HSE gives a (112̄0)-oriented surface of InB₃N₄ (space group P3m1) (5.5 Å thick) (remark: doubtful: the cells may differ in a second way, such as a distortion that only some of them made, so their differences needn't come from the stated change) a theoretical band-gap energy of 1.96 eV.
r²SCAN gives Ta₃TiRu₄ (space group Im3̄m) a calculated density of 13.36 g/cm³, a ⟨dNN⟩ of 2.718 Å, an a of 6.277 Å, an average nearest-neighbor distance around Ti (CN = 8) of 2.718 Å and an average nearest-neighbor distance around Ta (CN = 8) of 2.718 Å.